{"compound": "Al2InN3(190) surface", "space_group": "Cmc2_1, orthorhombic", "method": "r2SCAN meta-GGA", "specific surface energy [J/m2]": 2.02}
{"compound": "W2B(001) surface", "space_group": "I4/mcm, tetragonal", "method": "r2SCAN meta-GGA", "specific surface energy [J/m2]": 3.18}
{"compound": "SrCaAl4O8", "space_group": "P21", "system": "(110) surface", "method": "r2SCAN meta-GGA", "specific surface energy [J/m2]": 1.45}
{"compound": "AlGa2AsS3(20-1) surface", "space_group": "Cm, monoclinic", "method": "r²SCAN+rVV10", "specific surface energy [J/m2]": 0.71}
{"compound": "Cu2MnSiTe4", "space_group": "I-42m", "system": "(001) surface", "method": "r2SCAN meta-GGA", "specific surface energy [J/m2]": 0.33}
{"compound": "RuMg2O4(112) surface", "space_group": "P4_122, tetragonal", "method": "r2SCAN meta-GGA", "specific surface energy [J/m2]": 1.72}
{"compound": "Mn4Sc3Ge4(001) surface", "space_group": "Immm, orthorhombic", "method": "r2SCAN meta-GGA", "specific surface energy [J/m2]": 1.65}
{"compound": "NiAs-type CrSe(10-10) surface", "method": "r2SCAN meta-GGA", "specific surface energy [J/m2]": 0.56}
{"compound": "chalcopyrite SnCdAs2(102) surface", "method": "r²SCAN+rVV10", "specific surface energy [J/m2]": 0.70}
{"compound": "GaMn6ZrGe5(0001) surface", "space_group": "P-6m2, hexagonal", "method": "r2SCAN meta-GGA", "specific surface energy [J/m2]": 1.55}
{"compound": "GeI3(111) surface", "space_group": "Pnma, orthorhombic", "method": "r²SCAN+rVV10", "specific surface energy [J/m2]": 0.12}
{"compound": "ScGa7N8", "space_group": "Cm", "system": "(023) surface", "method": "r2SCAN meta-GGA", "specific surface energy [J/m2]": 1.79}
{"compound": "L12 TiCo3", "space_group": "Pm-3m", "system": "(111) surface", "method": "r2SCAN meta-GGA", "specific surface energy [J/m2]": 2.42}
{"compound": "CdFe2(331) surface", "space_group": "Fd-3m, cubic", "method": "r2SCAN meta-GGA", "specific surface energy [J/m2]": 1.51}
{"compound": "AuFe3(102) surface", "space_group": "P4/mmm, tetragonal", "method": "r2SCAN meta-GGA", "specific surface energy [J/m2]": 1.79}
{"compound": "tetragonal Ru2Si3", "space_group": "P-4c2", "system": "(112) surface", "method": "r2SCAN meta-GGA", "specific surface energy [J/m2]": 2.11}